[HSE12] L12 NbRu₃: electronic DOS in a window of about ±0.4 eV centered on the Fermi energy = 0.800 states/eV per atom
[DFT-PBEsol] MnCo₅ (space group #123) (remark: doubtful): E_form = 0.04 eV per atom